We ran r2SCAN on the (0001) surface of MgPd3Au3 in P63/m (9.3 Å film) and found that its mean distance to the closest neighbouring atom is 2.777 Å, its film thickness measured between the outermost atomic centers is 7.140 Å and its separation of the closest pair of atoms is 2.773 Å.
When a (1 0 0) slab of tetragonal TiIrCoGe in I4̄m2 (film thickness 3.8 Å) is calculated with r2SCAN, the mean distance to the closest neighbouring atom is 2.251 Å, the film thickness measured between the outermost atomic centers is 2.298 Å and the separation of the closest pair of atoms is 2.115 Å.
When the (110) surface of MgHfZrZn in P4mm (6.5 Å film) is calculated with r2SCAN, the mean distance to the closest neighbouring atom is 2.865 Å, the film thickness measured between the outermost atomic centers is 4.437 Å and the separation of the closest pair of atoms is 2.778 Å.
We ran HSE06 on the (010) surface of CdGeN2 in Pna21 (3.4 Å film) and found that its mean distance to the closest neighbouring atom is 1.851 Å, its film thickness measured between the outermost atomic centers is 2.161 Å and its separation of the closest pair of atoms is 1.746 Å.
When a (1 1 0) slab of cubic TiTaMoIr in F4̄3m (film thickness 4.4 Å) is calculated with r2SCAN, the mean distance to the closest neighbouring atom is 2.574 Å, the film thickness measured between the outermost atomic centers is 2.115 Å and the separation of the closest pair of atoms is 2.572 Å.
We ran r2SCAN on a (1 0 0) slab of tetragonal CuInSn in P4/nmm (film thickness 9.0 Å) and found that its mean distance to the closest neighbouring atom is 2.686 Å, its film thickness measured between the outermost atomic centers is 6.862 Å and its separation of the closest pair of atoms is 2.589 Å.
When a (112̄0) slab of rhombohedral ordered Ba₀.₅Sr₀.₅Cl₂ in R3̄m (film thickness 5.0 Å) is calculated with HSE06, the mean distance to the closest neighbouring atom is 2.929 Å, the film thickness measured between the outermost atomic centers is 2.927 Å and the separation of the closest pair of atoms is 2.871 Å.
We ran r2SCAN on a (1 1 1) slab of cubic Cs₂BiF₆ in Fm3̄m (film thickness 21.5 Å) and found that its mean distance to the closest neighbouring atom is 2.373 Å, its film thickness measured between the outermost atomic centers is 18.47 Å and its separation of the closest pair of atoms is 2.124 Å.
When the (001) surface of WGe2 in Pnma (4.3 Å film) is calculated with r2SCAN, the mean distance to the closest neighbouring atom is 2.545 Å, the film thickness measured between the outermost atomic centers is 3.737 Å and the separation of the closest pair of atoms is 2.507 Å.
When a (112̄0) slab of hexagonal SrTiSn₃ in P6₃/mmc (film thickness 3.5 Å) is calculated with r2SCAN, the mean distance to the closest neighbouring atom is 3.076 Å, the film thickness measured between the outermost atomic centers is 3.060 Å and the separation of the closest pair of atoms is 2.902 Å.
We ran r2SCAN on the (0001) surface of Pt3Pd2Zn4 in P-3m1 (8.0 Å film) and found that its mean distance to the closest neighbouring atom is 2.507 Å, its film thickness measured between the outermost atomic centers is 6.469 Å and its separation of the closest pair of atoms is 2.447 Å.
When the (110) surface of Hf3ZrRh2 in P4/mmm (9.2 Å film) is calculated with r2SCAN, the mean distance to the closest neighbouring atom is 2.744 Å, the film thickness measured between the outermost atomic centers is 7.055 Å and the separation of the closest pair of atoms is 2.633 Å.
When the (100) surface of HfRuSi in Pnma (15.9 Å film) is calculated with r2SCAN, the mean distance to the closest neighbouring atom is 2.525 Å, the film thickness measured between the outermost atomic centers is 15.66 Å and the separation of the closest pair of atoms is 2.377 Å.
We ran r2SCAN on a (0 0 1) slab of monoclinic Mg₂Pd₂Ga₃ in C2/m (film thickness 18.6 Å) and found that its mean distance to the closest neighbouring atom is 2.569 Å, its film thickness measured between the outermost atomic centers is 17.59 Å and its separation of the closest pair of atoms is 2.488 Å.
When a (1 0 0) slab of tetragonal MgSnP in P4/nmm (film thickness 8.8 Å) is calculated with r2SCAN, the mean distance to the closest neighbouring atom is 2.498 Å, the film thickness measured between the outermost atomic centers is 6.801 Å and the separation of the closest pair of atoms is 2.441 Å.
We ran HSE06 on the (010) surface of Zn3Se2Te in Cc (12.3 Å film) and found that its mean distance to the closest neighbouring atom is 2.468 Å, its film thickness measured between the outermost atomic centers is 10.80 Å and its separation of the closest pair of atoms is 2.393 Å.